With HSE06+D3(BJ), we obtain for BiSb3Se4Te2 in Pm a theoretical band-gap energy of 0.6 eV.